DFT results

Formula & Symmetry & System & Method & Remark & Result \\
\hline
aqueous conversion of [VO2(C3H2O4)(H2O)]⁻ (distorted trigonal bipyramidal, singlet, ligand bound by 2 carboxyl O) to [VO2(C3H2O4)(H2O)2]⁻ (octahedral, singlet, ligand bound by 2 carboxyl O) & - & balanced by liquid water; ligand, in any protonation state: malonate & r²SCAN-D4/SMD//B3LYP-D4 with no outer waters & not checked against measurements & standard free energy change ΔG° at 25 °C 16.3 kJ mol⁻¹ \\
Ru(EtCp)2 + CH$_{3}$OH thermal ALD of Ru on an Ru(10$\bar{1}$5) substrate & - & doses: 10 Pa for 2 s then 100 Pa for 10 s, with 5 s purges & a mean-field microkinetic model on optB88-vdW//rev-vdW-DF2 (worse than guessing on published processes) & this model missed its lab check; every site acts as a step edge in the model; the precursor already loosens a ligand as it lands; the model has no sink for the precursor's carbon, so any that stays limits growth; no growth of Ru, with solid C favoured; that may be false, as this functional puts deposition too far uphill & net number of Ru atoms deposited per unit area per cycle at 100 °C 0.00 atoms/nm²; net number of Ru atoms deposited per unit area per cycle at 200 °C 0.00 atoms/nm²; net number of Ru atoms deposited per unit area per cycle at 300 °C 0.00 atoms/nm²; net number of Ru atoms deposited per unit area per cycle at 400 °C 0.00 atoms/nm² \\
amorphous InGaZnO4 of low density (5.24 g/cm³) & - & O atom (of a hydroxyl; neighbours Zn at 2.01 Å (which has 4 O), In at 2.26 Å (6 O), In at 2.29 Å (3 O); H at 0.972 Å; 0.97 Å from the defect) at interstitial H (charge -1; as a hydroxyl; nearest metals Zn at 2.4 Å, Ga at 2.6 Å, In at 2.6 Å, In at 2.7 Å and Ga at 2.9 Å) & r²SCAN ΔSCF & a learned potential made the glass; metals trap two of the electrons, and in HSE06 such forms are almost never as stable as charge +1; without the cell's charged background, about 0.2 eV higher per unit of positive charge & O 1s XPS binding energy shift vs. the mean over O atoms in the defect-free film 1.49 eV \\
amorphous SiO2 with 4.1 OH per nm² & - & reaction O-[C8H11O2Si]* + HfCp(NMe2)3 → O-Hf(C5H5)(NMe2)2* + [C8H11O2Si]NMe2 (HfCp(NMe2)3 = (cyclopentadienyl)tris(dimethylamido)hafnium) at a full inhibitor layer of trimethoxy(phenyl)silane (bound by SiPh(OMe)3 + H* → SiC8H11O2* + CH4O; 2.1 per nm²), less one molecule per cell,, 1.45 nm² cell & ωB97M-V//r²SCAN+rVV10 & not checked against measurements; an unconfirmed saddle; one patch of a glass that a learned potential made; the reference layer relaxed to a lower form; the slab has a lower form & energy of the transition state with respect to the separated reactants 0.41 eV; activation barrier from the adsorbed state 1.61 eV \\
Hf_Al defect 2.7 Å beneath the Al-terminated (110) surface of γ-TiAl & - & hkl relative to the axes of the 4-atom unit cell & r²SCAN+rVV10 on rescaled rev-vdW-DF2 geometries & the same calculation in rev-vdW-DF2 missed its lab check on pure metals; the slab may have a lower magnetic state & substitution energy E$_{sub}$ (Hf on the Al site, elemental solid reference states) 1.60 eV; segregation energy ΔE$_{seg}$ referenced to a like site 5.5 Å beneath the surface (negative values favour this site) 0.00 eV \\
hexafluorobutadiene adsorbed on bare monoclinic ZrO2(-111) & - & associative (non-dissociative) adsorption at 0.75 nm⁻² & rev-vdW-DF2//r²SCAN+rVV10 & not checked against measurements; at best metastable, as a reacted form is lower in r2SCAN+rVV10 & adsorption energy E$_{ads}$ (negative = exothermic) -1.46 eV \\
clean RuAl(110) slab & - & surface Ru atom (bonded to H, 6 Al and 4 Ru, and to Si of the adsorbate; 0.1 Å above the adsorbate-free surface's top heavy atom) beside reacted SiHCl3 (split into Cl2Si (on Ru), H (on Ru) and Cl (on Al and Ru)), adsorption density 1.00 nm⁻² & PBEsol ΔSCF on r²SCAN+rVV10 geometries & its lab check passed, but had no case like this; other products may be lower & ΔE$_{B}$(Ru 3d5/2) relative to the substrate line 0.24 eV \\
SiH$_{3}$Br(a) → SiH$_{2}$Br(a) + H(a) step on the C49-TiSi$_{2}$(021) slab terminated by Si (bulk cell with a < c < b) & - & - & rev-vdW-DF2 & the saddle has no imaginary mode on a rigid slab & silicon-hydrogen distance in the activated complex (bond being broken) 1.70 angstrom; net Bader charge of the adsorbate at the transition state -0.39 e; change in forward activation energy on including zero-point energy -0.05 eV \\
gas-phase dissociative electron attachment e⁻ + Fe(C4H6)(CO)3 → Fe(CO)3⁻ + 1,3-C4H6 & - & ligand: butadiene & PBE0-D3(BJ)//ωB97X-D3(BJ) & not checked against measurements; the double hybrid and the other functionals disagree; a ground state's spin is unsure & thermochemical threshold at 0 K 0.71 eV \\
gas-phase bond fission of WF$_{2}$Cl$_{3}$ yielding WF$_{2}$Cl$_{2}$ + Cl & - & - & r²SCAN-D4//ωB97X-D3(BJ) & not checked against measurements & bond dissociation energy (BDE) at 0 K 3.61 eV \\
atomic O adsorbed on Ni/Si-terminated NiSi(111) precovered with 10.4 O per nm² & - & simulation cell of 1.16 nm² in the surface plane & RPBE//rev-vdW-DF2 & the same calculation in rev-vdW-DF2 missed its lab check on clean surfaces; the surface itself rearranges; the layer rearranges into a lower form than its reference; the layer has a lower arrangement that the search missed; the search may have missed a lower arrangement of the layer; may include a further rebuilding of the surface & formation energy (reference species: H$_{2}$O(g), H$_{2}$(g)) -1.14 eV; ΔE$_{ads}$ relative to the clean surface (positive = weaker adsorption) -0.23 eV \\
an adlayer of NO on Mo(111) & - & 1.2 nm² cell & rev-vdW-DF2 & the surface itself rearranges & Φ(θ = 15.8 nm⁻²) 6.03 eV; average Bader charge per adsorbate at a coverage of 15.8 nm⁻² -0.94 e \\
monoclinic HfO$_{2}$ & P2$_{1}$/c, #14 & interstitial Li, charge state +1, C1 symmetry & RPBE at r²SCAN's lattice & - & average Li–O bond length over 2 bonds to the defect Li 1.848 angstrom \\
amorphous indium gallium zinc oxide with an atomic ratio of In:Ga:Zn = 2:1:3 & - & O atom (neighbours Ga at 1.90 Å (which has 5 O), Zn at 2.09 Å (5 O), In at 2.10 Å (5 O), Zn at 2.12 Å (4 O); 3.79 Å from the defect) at interstitial H (charge -1; as H on metal; nearest metals Zn at 1.6 Å, Zn at 1.9 Å, Zn at 2.8 Å, Zn at 3.0 Å and In at 3.1 Å) & HSE06 ΔSCF on r²SCAN geometries & not checked against measurements; a learned potential made the glass; the structure isn't a minimum in HSE06; usually not the lowest form at this charge; without the cell's charged background, about 0.2 eV higher per unit of positive charge & O 1s XPS binding energy shift vs. the mean over O atoms in the defect-free film -0.04 eV \\
a-InGaO (In:Ga = 1:2) & - & O atom (neighbours Ga at 1.87 Å (which has 5 O), Ga at 1.95 Å (5 O), In at 2.11 Å (3 O); 3.83 Å from the defect) at an O vacancy holding one H (charge 0; as H on metal; the missing O was bonded to 1 In and 3 Ga; nearest metals Ga at 2.1 Å, In at 2.1 Å, Ga at 2.3 Å, Ga at 2.4 Å and Ga at 3.3 Å) & HSE06 on r²SCAN geometries & a learned potential made the glass; this form is never the stable one in HSE06 & s-channel spin population in the atom's projector augmented-wave sphere 0.005 electrons; p contribution to the atom's net spin in its projector augmented-wave (PAW) sphere 0.050 electrons \\
TiN (100), bare & - & reaction Ru(EtCp)2 → C14H17Ru* + H* (by C-H scission, on the surface's metal atoms; Ru(EtCp)2 = bis(ethylcyclopentadienyl)ruthenium) at a full inhibitor layer of methanethiol (bound by MeSH → CH3S* + ½ H2; 6.2 per nm²), less one molecule per cell,, lateral cell area: 1.78 nm² & optB88-vdW//r²SCAN+rVV10 & not checked against measurements & energy change of reaction from isolated reactants to adsorbed products 1.24 eV \\
polar orthorhombic (Pca21) HfO$_{2}$ with Al on 12.5% of the cation sites and compensating vacancies on 3.12% of the O sites & - & ε$_{biax}$ = -2%, (001) film, one Hf$_{28}$Al$_{4}$O$_{62}$ SQS, monodomain, axes: 1 long, 3 along P (P = 0 in fluorite) & r²SCAN+rVV10 & not checked against measurements; a more distorted form of the stress-free polar phase is lower & piezoelectric coefficient e$_{33}$ -1.70 C/m²; piezoelectric coefficient e$_{31}$ -1.42 C/m²; piezoelectric coefficient e$_{32}$ -1.67 C/m²; piezoelectric coefficient e$_{15}$ -0.15 C/m²; piezoelectric coefficient e$_{24}$ 0.47 C/m² \\
non-crystalline Al$_{2}$O$_{3}$ with 7.2 surface OH groups per square nanometer & - & H2 adsorbed on a full inhibitor layer of isopropanol (bound by iPrOH + OH* → C3H7O* + H2O; 3.6 per nm²), 1.11 nm² surface unit cell, gas-phase pressure of 10 Pa & transition-state theory on r²SCAN+rVV10 & this method missed its lab check on layers' densities and losses; one patch of a glass that a learned potential made; the slab has a lower form & base-10 logarithm of the equilibrium fractional coverage of the intact adsorbate at 250 °C, without reactions -8.7 \\
β-Si3N4 & P63/m & P on Si's site next to a vacancy of N, charge +2, on the N site with 3 Si at 1.73 to 1.74 Å, atom: Si with 3 N at 1.70 to 1.73 Å, 1.8 Å from the defect & HSE06 ΔSCF on r²SCAN geometries & such values missed their lab check; the frozen core may make Si's shifts 10 to 20% too large; less sure, as charge may have moved towards the hole & Si 2p core-level shift relative to the perfect crystal 1.13 eV \\
the gas-phase ion-pair formation e⁻ + InF3(PMe3) → InF2(PMe3)⁺ + F⁻ + e⁻ & - & - & ωB97M-V//ωB97X-D3(BJ) & not checked against measurements & thermochemical threshold at 0 K 8.09 eV \\
Ru$_{2}$Si & Pnma, #62 & isolated [001] nanowire with a diameter of 0.45 nm, made, wire stoichiometry Ru$_{6}$Si$_{3}$, 9 atoms in the 1D unit cell & r²SCAN & partly reconstructed from the ideal cut; magnetic here, unlike the bulk, perhaps spuriously; a lower magnetic state may have been missed & maximum atomic magnetic moment 1.10 μB; lowest site magnetic moment (largest moment taken as positive) -0.93 μB; Σμ_i over all atoms in the 9-atom cell 0.12 μB \\
Si-terminated Mo$_{3}$Si(110) slab with Ni substituted at one Si site 3.2 Å below the surface & - & - & BEEF-vdW on rescaled rev-vdW-DF2 geometries & the same calculation in rev-vdW-DF2 missed its lab check on pure metals & E$_{f}$(Ni_Si) referenced to solid Si and FM bulk Ni 1.12 eV \\
a-InZnO (In:Zn = 1:1) & - & In atom (bonded to 6 O at 2.05 to 2.60 Å), quenched structure 1, no defects & HSE06 on r²SCAN geometries & such values missed their lab check, which had only other elements; a learned potential made the glass; the sign means little, as η is near 1 & ¹¹⁵In C_Q 318 MHz \\
amorphous indium gallium zinc oxide with an atomic ratio of In:Ga:Zn = 2:1:2 & - & O atom (bonded to 2 Ga and 1 Zn; to 1 In and 2 Ga without the defect; 3.18 Å from the defect) at an O vacancy holding one H (charge -1; as H on metal; the missing O was bonded to 2 In and 2 Zn; nearest metals In at 2.2 Å, In at 2.2 Å, Zn at 2.5 Å, Zn at 2.9 Å and Zn at 3.0 Å) & r²SCAN & not checked against measurements; a learned potential made the glass; it may ionize in a larger cell; metals trap two of the electrons, and in HSE06 such forms are almost never as stable as charge +1; includes a lasting rearrangement of the glass; without the cell's charged background, about 0.2 eV higher per unit of positive charge; with the core hole its sign may differ & O 1s XPS binding energy shift (initial-state approximation) referenced to the mean of all O sites in the defect-free film -0.52 eV; initial-state oxygen 1s core-electron binding energy minus that of the same atom without the defect -0.53 eV \\
cleavage of adsorbed cyclo[CH(SiCl$_{3}$)CHCHCHCH] into adsorbed cyclopentadienyl and adsorbed SiCl$_{3}$ on the Si-terminated CoSi$_{2}$(111) surface & - & - & RPBE//rev-vdW-DF2 & not checked against measurements & Δ$_{r}$E for separately adsorbed species -0.25 eV \\
NaCl & Fm$\bar{3}$m, #225 & brittle cleavage parallel to the (210) crystallographic plane & r²SCAN & this method missed its lab check; leaves out plastic flow and lattice trapping & Griffith K_Ic for the least tough crack-front direction 0.172 MPa m^0.5; mode I critical stress intensity factor from the Griffith criterion, maximized over crack-front directions 0.178 MPa m^0.5 \\
SiI adsorption on Si-terminated MnP-type RhSi(011), axes ordered b < a < c & - & - & rev-vdW-DF2 & some starts fell apart, so it may be short-lived & minimum bond length from adsorbed-species silicon to surface rhodium 2.42 angstrom; minimum Si-Si bond length between adsorbate and surface 2.50 angstrom; adsorbate Si–I bond length 2.49 angstrom \\
bixbyite In2O3 & Ia-3 & interstitial F, charge 0, spin 1/2, about C1 symmetry, nucleus: In with 6 O at 2.16 to 2.26 Å and 1 F at 2.17 Å, 2.17 Å from the atom with the most spin & HSE & the isotropic part lacks core polarization & isotropic hyperfine coupling constant a$_{iso}$ for ¹¹⁵In -67.1 MHz; ¹¹⁵In anisotropic HF coupling A$_{aniso}$ (A∥ = A$_{iso}$ + 2A_aniso) -1.15 MHz \\
CuAl2 & I4/mcm & free-standing 0.43 nm diameter [100] nanowire, 6 atoms per repeat, as Al4Cu2 & RPBE on rescaled r²SCAN geometries & partly reconstructed from the ideal cut & N(E$_{F}$) 0.324 states/(eV atom) \\
outward diffusion of H at the Si-terminated tetragonal WSi2(112) surface & - & the most weakly bound atom of an adsorbed layer of 9.7 H atoms/nm² (8 per cell), with the others left on the surface, from its most stable site 2.15 to 4.3 Å deep to that up to 2.15 Å deep & RPBE on rescaled rev-vdW-DF2 geometries & not checked against measurements & ZPE-uncorrected overall barrier 0.03 eV \\
InP & F$\bar{4}$3m, #216 & fully relaxed (111)[$\bar{1}$$\bar{1}$2] shear deformation & RPBE & - & true (Cauchy) shear stress when sheared by 1.4% 0.35 GPa; true (Cauchy) shear stress when sheared by 3.5% 0.90 GPa; true (Cauchy) shear stress when sheared by 7% 1.87 GPa; true (Cauchy) shear stress when sheared by 10.5% 2.89 GPa; true (Cauchy) shear stress when sheared by 14% 3.94 GPa; true (Cauchy) shear stress when sheared by 17.5% 4.99 GPa \\
IrH(CO)$_{2}$* → Ir(CO)$_{2}$* + H* on Ir(111) & - & - & rev-vdW-DF2 & - & iridium-hydrogen distance in the activated complex (bond being broken) 2.36 angstrom; transition-state imaginary-mode wavenumber with immobile slab atoms, sign dropped 41 cm^-1; net Bader charge of the adsorbate at the transition state -0.14 e; change in forward activation energy on including zero-point energy -0.06 eV \\